With r2SCAN on r2SCAN+rVV10 geometries, we obtain for a Si atom (in C4H12NO3Si; bonded to O, N and C, and to O of the surface) of the adsorbed product of the step O-SiMe2(NMe2)* + O3 → O-SiMe(NMe2)(OOOMe)* (earlier: SiMe2(NMe2)2 binds at O-H and loses NMe2 as HNMe2) on OH-terminated α-cristobalite SiO$_2$(101) bearing 4.9 single Si–OH groups per square nanometer (surface concentration Γ = 0.61 nm⁻²) (remark: the product may have lower forms) a Bader charge of Si (ground state) of 3.06 e, a Bader charge of Si (with the core hole, counting its charge) of 2.85 e and an adsorbate's gain of Bader electrons with the core hole (which overstates the charge transfer) of 0.21.

With DFT (r2SCAN), we obtain for a complex of hafnium-site lanthanum and silicon-site phosphorus in hafnon (HfSiO$_4$) (charge -2, atom: Si with 4 O at 1.67 to 1.71 Å and 1 P at 2.30 Å, 2.3 Å from the defect) a Bader charge of Si (ground state) of 3.13 e and a change in the Bader charge of Si (from the perfect crystal) of -0.06 e.

With r2SCAN on r2SCAN+rVV10 geometries, we obtain for a Si atom (bonded to O and 3 C) of intact adsorbed SiMe3(OMe) on bare anatase-phase TiO$_2$ (101) substrate (surface concentration Γ = 0.86 nm⁻²) a Bader charge of Si (ground state) of 2.89 e, a Bader charge of Si (with the core hole, counting its charge) of 2.16 e and an adsorbate's gain of Bader electrons with the core hole (which overstates the charge transfer) of 0.09.

With r2SCAN on r2SCAN+rVV10 geometries, we obtain for a Si atom (in C3H9Si; bonded to 3 C, and to Ge of the surface) of the adsorbed product of the step Ge-H* + SiMe3(NMe2) → Ge-SiMe3* + HNMe2 on Ge(111), with one H on each top Ge atom (coverage 0.80 per nm²) (remark: the product may have lower forms) a Bader charge of Si (ground state) of 2.33 e, a Bader charge of Si (with the core hole, counting its charge) of 1.30 e and an adsorbate's gain of Bader electrons with the core hole (which overstates the charge transfer) of 0.75.

With r2SCAN on r2SCAN+rVV10 geometries, we obtain for a Si atom (bonded to 4 F, and to N and Ta of the surface) of intact adsorbed SiF4 on distorted cubic TaN(100) without adsorbates (surface concentration Γ = 0.65 nm⁻²) (remark: the thin slab distorts; the surface is metastable, as it has a lower form; partly dissociated, with a bond stretched by over 18%) a Bader charge of Si (ground state) of 2.21 e, a Bader charge of Si (with the core hole, counting its charge) of 2.13 e and an adsorbate's gain of Bader electrons with the core hole (which overstates the charge transfer) of 0.80.

Calculations on a complex of carbon-site fluorine and silicon-site germanium in 4H-SiC (polytype 4H, defect charge -1, positions: C (4-fold Si coordination, 1.88-1.90 Å) and Si (4-fold C coordination, 1.88-1.89 Å)) with DFT (r2SCAN) yield a Bader charge of Si (one atom 2.2 Å from the defect's centre) of 2.24 e, a Bader charge of Si (one atom 2.3 Å from the defect's centre) of 2.88 e, a Bader charge of C (one atom 2.5 Å from the defect's centre) of -2.43 e, a Bader charge of C (one atom 2.7 Å from the defect's centre) of -2.50 e, a Bader charge of C (one atom 2.9 Å from the defect's centre) of -2.49 e and a Bader charge of Si (one atom 2.9 Å from the defect's centre) of 1.95 e.

Calculations on a Si atom (in SiH2; bonded to 2 H, and to 3 W of the surface) of reacted SiH3Cl (split into SiH3 (on W) and Cl (on W)) on pristine tungsten (110) substrate (surface concentration Γ = 0.88 nm⁻²) with r2SCAN on r2SCAN+rVV10 geometries (remark: other products may be lower) yield a Bader charge of Si (ground state) of 1.24 e, a Bader charge of Si (with the core hole, counting its charge) of 0.21 e and an adsorbate's gain of Bader electrons with the core hole (which overstates the charge transfer) of 1.40.

With DFT (r2SCAN), we obtain for Si on Ge's site next to Y on Ge's site in alpha-quartz GeO2 (space group P3121) (charge -1, atom: Si with 4 O at 1.58 to 1.65 Å, part of the defect) a Bader charge of Si (ground state) of 3.22 e.

Calculations on a complex of oxygen-site nitrogen and aluminum-site silicon in rhombohedral perovskite LaAlO$_3$ (charge 0, atom: Si with 1 N at 1.79 Å and 5 O at 1.84 to 1.86 Å, part of the defect) with DFT (r2SCAN) yield a Bader charge of Si (ground state) of 3.19 e.

Calculations on a Si atom (in ClH2Si; bonded to 2 H and Cl, and to 4 Cu of the surface) of the adsorbed product of the step SiH2Cl2 → SiH2Cl* + Cl* on bare Cu(100) (coverage 0.99 per nm²) with r2SCAN on r2SCAN+rVV10 geometries (remark: the product may have lower forms) yield a Bader charge of Si (ground state) of 1.70 e, a Bader charge of Si (with the core hole, counting its charge) of 0.74 e and an adsorbate's gain of Bader electrons with the core hole (which overstates the charge transfer) of 1.08.

With r2SCAN on r2SCAN+rVV10 geometries, we obtain for a surface Si atom (bonded to 3 Si, and to Br of the adsorbate; 0.1 Å below the adsorbate-free surface's top heavy atom) beside reacted Br2 (split into 2 × Br (on Si)) on Si(111), with one H on each top Si atom (coverage 0.87 per nm²) (remark: other products may be lower) a Bader charge of Si (ground state) of 0.49 e and a Bader charge of Si (with the core hole, counting its charge) of -0.85 e.

Calculations on a Si atom (bonded to 2 H and 2 N, and to O of the surface) of intact adsorbed SiH2(NMe2)2 on hydroxylated monoclinic HfO$_2$($\bar{1}$11) surface (2.3 terminal OH/nm², 2.3 bridging OH/nm²) (surface concentration Γ = 0.76 nm⁻²) with r2SCAN on r2SCAN+rVV10 geometries (remark: a bond of the surface opens) yield a Bader charge of Si (ground state) of 2.97 e, a Bader charge of Si (with the core hole, counting its charge) of 2.59 e and an adsorbate's gain of Bader electrons with the core hole (which overstates the charge transfer) of 0.32.

With r2SCAN on r2SCAN+rVV10 geometries, we obtain for a surface Si atom (bonded to 3 N, and to O of the adsorbate; 0.5 Å above the adsorbate-free surface's top heavy atom) beside intact adsorbed acetic acid on clean (10$\bar{1}$0) surface of β-Si$_3$N$_4$ (surface concentration Γ = 0.76 nm⁻²) (remark: at best metastable, as a reacted form is lower; a bond of the surface opens) a Bader charge of Si (ground state) of 3.10 e and a Bader charge of Si (with the core hole, counting its charge) of 3.11 e.

Calculations on a Si atom (bonded to 3 O at 1.64 to 1.65 Å and 1 N at 1.67 Å; bonded to the added N; 3.6 Å into the amorphous SiO2 from the electrode's outer plane) at N on O's site (2.1 Å into the amorphous SiO2 from the electrode's outer plane) in a stack of junction of amorphous HfO$_2$ and amorphous SiO$_2$ between TiN(001) slabs with its oxygen content raised by 1.7 atoms per square nanometer with DFT (r2SCAN) (remark: one small model of the interface; the stack has a lower, rebuilt form) yield a Bader charge of Si (ground state) of 3.31 e and a gain of electrons on the atom with a core hole (in the bands within about 1 eV of the Fermi level) of 0.00.

Calculations on a Si atom (bonded to N and 3 C; one of 2 alike) of intact adsorbed SiMe3(NHSiMe3) on unfunctionalized (0001) face of hexagonal La$_2$O$_3$ (surface concentration Γ = 0.83 nm⁻²) with r2SCAN on r2SCAN+rVV10 geometries yield a Bader charge of Si (ground state) of 2.87 e and a range of the initial-state Si 2p3/2 shifts over the like atoms (highest less lowest) of 0.17 eV.

With DFT (r2SCAN), we obtain for a vacancy of O next to interstitial H in Si2N2O (space group Cmc21) (charge +1, atom: Si with 3 N at 1.69 Å and 1 H at 1.70 Å, 1.7 Å from the defect) (remark: the H fills the vacancy) a Bader charge of Si (ground state) of 2.96 e and a change in the Bader charge of Si (from the perfect crystal) of -0.17 e.

With DFT (r2SCAN), we obtain for vacancy-assisted silicon migration in AuAl$_2$ (space group Fm$\bar{3}$m) (substitutional on the Al site, paired with V_Al) a Bader charge of Si (in the lowest state) of 0.47 e, a magnetic moment of Si (in the lowest state) of 0 μB, a relaxation volume (in the lowest state) of -5.7 Å³, a shortest Si-Au distance (in the lowest state) of 2.54 Å and a shortest Si-Al distance (in the lowest state) of 3.01 Å.